| Formula | Case | Theory | Remark | Thermodynamic threshold energy at 0 K [eV] |
|---|---|---|---|---|
| gas-phase dissociative ionization e⁻ + Si(NMe2)(OMe) → Si(OMe) + NMe2⁺ (rearranged) + 2 e⁻ | - | PBE0-D3(BJ)//ωB97X-D3(BJ) | not checked against measurements | 9.70 |
| gas-phase dissociative ionization e⁻ + Cr(CO)4(NMe3) → Cr(CO)3(NMe3) + CO⁺ + 2 e⁻ | - | r²SCAN-D4//ωB97X-D3(BJ) | not checked against measurements | 15.47 |
| gas-phase dissociative ionization e⁻ + Ti(OMe)4(OMe2) → Ti(OMe)4 + Me2O⁺ + 2 e⁻ | - | PBE0-D3(BJ)//ωB97X-D3(BJ) | not checked against measurements | 9.88 |
| the gas-phase dissociative electron attachment e⁻ + Mo(acac)3 → Mo(acac)2⁻ (rearranged) + acac | acac: acetylacetonato | PBE0-D3(BJ)//ωB97X-D3(BJ) | not checked against measurements; a ground state's spin is unsure | 3.40 |
| the gas-phase dissociative ionization e⁻ + WO2(NEt2)2 → WO(NEt2)2⁺ + O + 2 e⁻ | - | r²SCAN-D4//ωB97X-D3(BJ) | not checked against measurements | 13.35 |
| gas-phase dissociative electron attachment e⁻ + MnCp(CO)(PH3) → Mn(CO)(PH3) + Cp⁻ | - | ωB97M-V//ωB97X-D3(BJ) | not checked against measurements; a ground state's spin is unsure | 2.07 |
| gas-phase dissociative ionization e⁻ + Hf(NMe2)(OH)2 → Hf(OH)2 + NMe2⁺ (rearranged) + 2 e⁻ | - | B2GP-PLYP-D3(BJ)//ωB97X-D3(BJ) | not checked against measurements | 9.57 |
| the gas-phase dissociative ionization e⁻ + NiMe2(cod) → NiMe2 + cod⁺ + 2 e⁻ | cod: 1,5-cyclooctadiene | ωB97M-V//ωB97X-D3(BJ) | not checked against measurements; a ground state's spin is unsure | 9.95 |
| the gas-phase dissociative electron attachment e⁻ + VCpF → VCp + F⁻ | - | B2GP-PLYP-D3(BJ)//ωB97X-D3(BJ) | not checked against measurements | 3.28 |
| the gas-phase ion-pair formation e⁻ + TiCl3(SMe) → TiCl3⁻ + SMe⁺ (rearranged) + e⁻ | - | B2GP-PLYP-D3(BJ)//ωB97X-D3(BJ) | not checked against measurements | 8.85 |
| gas-phase dissociative electron attachment e⁻ + MnCp(CO)2(NH3) → MnCp(CO)(NH3)⁻ (as loosely held pieces) + CO | - | PBE0-D3(BJ)//ωB97X-D3(BJ) | not checked against measurements; the double hybrid and the other functionals disagree | 1.11 |
| the gas-phase dissociative ionization e⁻ + Fe(CO)3(NCMe) → Fe(CO)2(NCMe)⁺ (rearranged) + CO + 2 e⁻ | NCMe: acetonitrile | PBE0-D3(BJ)//ωB97X-D3(BJ) | not checked against measurements | 7.32 |
| gas-phase electron-impact dissociative ionization e + SnCl3(OSiH3) → SnCl3⁺ + SiH3O + 2e | - | CCSD(T)//ωB97X-D3(BJ) | not checked against measurements | 12.63 |
| the gas-phase ion-pair formation e⁻ + Sn(NMe2) → Sn⁻ + NMe2⁺ (rearranged) + e⁻ | - | ωB97M-V//ωB97X-D3(BJ) | not checked against measurements | 7.11 |
| gas-phase ion-pair formation e⁻ + W(CO)5(SMe2) → W(CO)5⁻ + Me2S⁺ + e⁻ | - | ωB97M-V//ωB97X-D3(BJ) | not checked against measurements | 8.08 |
| gas-phase dissociative ionization e⁻ + SnCl2(NMe3) → SnCl(NMe3) + Cl⁺ + 2 e⁻ | - | CCSD(T)//ωB97X-D3(BJ) | not checked against measurements | 17.06 |
| gas-phase dissociative ionization e⁻ + SbCl2(NEt2) → SbCl2 + NEt2⁺ (rearranged) + 2 e⁻ | - | PBE0-D3(BJ)//ωB97X-D3(BJ) | not checked against measurements | 7.45 |
| gas-phase dipolar dissociation e⁻ + Mn(OH)(CO)3 → Mn(OH)(CO)2⁻ + CO⁺ + e⁻ | - | CCSD(T)//ωB97X-D3(BJ) | not checked against measurements; some of this molecule's thresholds have a large triples correction; a ground state's spin is unsure | 14.32 |
| the gas-phase dissociative electron attachment e⁻ + Si(OMe)3(acac) → Si(OMe)3 + acac⁻ | acac: acetylacetonato | r²SCAN-D4//ωB97X-D3(BJ) | not checked against measurements | 1.49 |
| gas-phase dissociative ionization e⁻ + NbCl5(NHMe2) → NbCl4(NHMe2)⁺ + Cl + 2 e⁻ | - | ωB97M-V//ωB97X-D3(BJ) | not checked against measurements | 10.13 |
| gas-phase dissociative electron attachment e⁻ + Hf(NMe2)3(SMe) → Hf(NMe2)3 + SMe⁻ | - | PBE0-D3(BJ)//ωB97X-D3(BJ) | not checked against measurements | 2.33 |
| gas-phase dissociative electron attachment e⁻ + AsMe2(tBu) → AsMe(tBu) + CH3⁻ | - | PBE0-D3(BJ)//ωB97X-D3(BJ) | not checked against measurements | 2.77 |
| gas-phase dissociative electron attachment e⁻ + Si(OMe)3(acac) → Si(OMe)2(acac) + OCH3⁻ | acac: acetylacetonato | ωB97M-V//ωB97X-D3(BJ) | not checked against measurements | 1.56 |
| gas-phase dissociative electron attachment e⁻ + CrO2(OiPr)2 → CrO2(OiPr) + OiPr⁻ | - | r²SCAN-D4//ωB97X-D3(BJ) | not checked against measurements; the double hybrid and the other functionals disagree | 1.80 |
| the gas-phase dissociative ionization e⁻ + LaH(NEtMe)2 → LaH(NEtMe)⁺ (rearranged) + NEtMe + 2 e⁻ | - | ωB97M-V//ωB97X-D3(BJ) | not checked against measurements | 8.48 |
| gas-phase dissociative electron attachment e⁻ + PtCpMe3 → PtMe3⁻ + Cp | - | B2GP-PLYP-D3(BJ)//ωB97X-D3(BJ) | not checked against measurements | 1.51 |
| gas-phase dissociative electron attachment e⁻ + Mg(EtCp)(NH2) → Mg(EtCp)⁻ + NH2 | - | B2GP-PLYP-D3(BJ)//ωB97X-D3(BJ) | not checked against measurements | 2.56 |
| gas-phase dissociative ionization e⁻ + PtCp2 → PtCp + Cp⁺ + 2 e⁻ | - | B2GP-PLYP-D3(BJ)//ωB97X-D3(BJ) | not checked against measurements | 11.91 |
| gas-phase dissociative electron attachment e⁻ + BMe3(OMe2) → BMe2(OMe2)⁻ (as loosely held pieces) + CH3 | - | ωB97M-V//ωB97X-D3(BJ) | not checked against measurements | 4.39 |
| gas-phase dissociative ionization e⁻ + SiF2(OSiMe3) → SiF2 + OSiMe3⁺ (rearranged) + 2 e⁻ | - | CCSD(T)//ωB97X-D3(BJ) | not checked against measurements | 9.77 |
| gas-phase dissociative ionization e⁻ + Te(OH)(OtBu) → Te(OtBu)⁺ + OH + 2 e⁻ | - | B2GP-PLYP-D3(BJ)//ωB97X-D3(BJ) | not checked against measurements | 10.66 |
| gas-phase dissociative ionization e⁻ + ScCl2(NEt2) → ScCl2 + NEt2⁺ (rearranged) + 2 e⁻ | - | r²SCAN-D4//ωB97X-D3(BJ) | not checked against measurements | 9.06 |